Calculated properties

Task: estimate the r2SCAN+U+rVV10 result for FeF6 (space group C2/c).
Answer: width of the fully spin-polarized energy window below the VBM 0.01 eV and spin splitting between the conduction band edges 1.15 eV

Q: What does r2SCAN+U+rVV10 give for monoclinic Cu<sub>2</sub>AuBr<sub>8</sub> (space group C2/m)?
A: The width of the fully spin-polarized energy window below the VBM is 0.15 eV and the spin splitting between the conduction band edges is 0.76 eV.